Calculated properties

Formula	Symmetry	Functional	Shear modulus [GPa]	Young's modulus [GPa]
Ac1 Al1 O3	Pm-3m, no. 221	r2SCAN+rVV10	139	340